Crystal  Case  Functional  Result
gaseous La(NH2)(OEt)2⁺  doublet, cation of: amidodiethoxolanthanum  ωB97X-D3(BJ)  Hirshfeld charge on the La atom 1.17 e; Hirshfeld charge on the amido ligand 0.27 e; Hirshfeld charge on each ethoxo ligand -0.22 e; Hirshfeld spin population on the La atom 0.03; Hirshfeld spin population on the amido ligand 0.96; Hirshfeld spin population on each ethoxo ligand 0.01
gaseous LaCl2(OEt)  name: dichloro(ethoxo)lanthanum  ωB97X-D3(BJ)  Hirshfeld charge on the La atom 1.00 e; Hirshfeld charge on each Cl atom -0.36 e; Hirshfeld charge on the ethoxo ligand -0.29 e